Calculated properties

DFT-r2SCAN gives Nb4InAlC2 (P-6m2) a Drude plasma frequency in the a direction of 5.0 eV and a ħω_p,c of 2.4 eV.